1. HfAu2 (I4/mmm): DFT-LDA density of states within about 0.2 eV of the Fermi level 0.507 states/eV per atom, mean Fermi velocity 3.060 10⁵ m/s